{"compound": "surface reaction CH3C(C)C(CH)(CH3)O* + O* ⟶ CH3C(C)C(C)(CH3)O* + OH* on the Ru(0001) slab", "method": "rev-vdW-DF2", "d(C–H) at the transition state for the bond being cleaved [Å]": 1.50, "H-O bond length in the transition state (forming bond) [Å]": 1.31, "magnitude of the TS imaginary frequency with the slab atoms held fixed [cm⁻¹]": 1571, "net Bader charge of the adsorbate at the transition state [e]": -1.95, "ZPE(TS) − ZPE(reactant state) [eV]": -0.12}
{"compound": "elementary step CH3CCH* + * → CH2CCH* + H* on Mo(321)", "method": "rev-vdW-DF2", "d(C–H) at the transition state for the bond being cleaved [Å]": 1.56, "magnitude of the TS imaginary frequency with the slab atoms held fixed [cm⁻¹]": 1027, "net Bader charge of the adsorbate at the transition state [e]": -1.29, "ZPE(TS) − ZPE(reactant state) [eV]": -0.14}
{"compound": "elementary step CH2CCCHCHCH* + * → CH2CCCHCHC* + H* on Rh(211)", "method": "rev-vdW-DF2", "d(C–H) at the transition state for the bond being cleaved [Å]": 1.55, "magnitude of the TS imaginary frequency with the slab atoms held fixed [cm⁻¹]": 766, "net Bader charge of the adsorbate at the transition state [e]": -0.72, "ZPE(TS) − ZPE(reactant state) [eV]": -0.15}